When an Ag$_{\mathrm{Si}}$ center in Si-I (charge -2, spin 1/2, about C1 symmetry, nucleus: Si with 4 Si at 2.35 to 2.36 Å, 3.84 Å from the atom with the most spin) is calculated with PBEsol on HSE06 geometries (remark: the isotropic part lacks core polarization), the A$_{iso}$(²⁹Si) is -18.8 MHz and the anisotropic HF interaction constant b for ²⁹Si (defined by A∥ = a + 2b) is -2.35 MHz.
We ran RPBE//rev-vdW-DF2 on cyclo[C(CH$_2$)CHCHCHCH]* + O* → cyclo[C(CH)CHCHCHCH]* + OH* on Ir(211) and found that its reaction barrier referenced to the separately adsorbed reactants is 1.90 eV.
We ran ωB97M-V//ωB97X-D3(BJ) on the gas-phase electron-impact ion-pair formation SF$_5$Br + e⁻ → SF$_4$Br⁺ (weakly bound complex) + F⁻ + e⁻ (remark: not checked against measurements) and found that its thermochemical threshold at 0 K is 9.37 eV.
When the gas-phase reaction ZnH(NiPr2) → ZnH + NiPr2 is calculated with ωB97M(2)//PBE0-D3(BJ) (remark: not checked against measurements), the bond dissociation enthalpy, ΔH_298 is 315.2 kJ mol⁻¹.
We ran optB88-vdW//rev-vdW-DF2 on bond cleavage in TaI$_5$* yielding TaI$_4$* + I* on ε-TaN(10-11) terminated by N atoms (remark: the same calculation in rev-vdW-DF2 missed its lab check; it probably has a faster way to split; no saddle, as the path falls straight to the products; a reactant or product has no intact minimum; further bonds break past the saddle) and found that its E$_a$,app along the proposed path (gas-phase reactant as reference) is -5.15 eV.
We ran DFT-LDA on TiO$_2$ (brookite, 16 f.u.) with Al-for-Ti substitution (×2) and O vacancy (×1) (disorder modeled by one quasirandom supercell at zero stress) (remark: the same calculation in r2SCAN+rVV10 missed its lab check; these methods wrongly put other TiO2 phases below rutile; the brookite cell's phonons weren't tested) and found that its total energy with respect to the rutile phase is -17.7 meV per formula unit.
We ran HSE06 on r2SCAN+rVV10 geometries on a free-standing (101) slab of nonpolar orthorhombic (Pbcn) ZrO$_2$ with 8 cation layers (orientation given in the axes of a 5.0 × 5.6 × 5.2 Å cell, both faces clean) (remark: not checked against measurements; the Pbcn crystal isn't quite a minimum; the film left that phase as it relaxed, and what it became depends on the search; the k-mesh can miss a band edge) and found that its mean ionization potential (IP) of the top and bottom surfaces is 7.33 eV, its mean electron affinity of the two faces is 1.90 eV and its calculated bandgap energy (counting any surface states) is 5.43 eV.
When a N$_{\mathrm{Al}}$ center in wurtzite AlN in P6$_3$mc (charge -2, spin 1, about Cs symmetry, nucleus: Al with 4 N at 1.86 to 1.92 Å, 2.89 Å from the atom with the most spin) is calculated with HSE06 hybrid DFT (remark: the isotropic part lacks core polarization), the smallest-magnitude principal value of the ²⁷Al hyperfine tensor is 29.6 MHz, the intermediate-magnitude principal value of the ²⁷Al hyperfine tensor is 29.8 MHz and the principal ²⁷Al hyperfine coupling of largest magnitude is 40.4 MHz.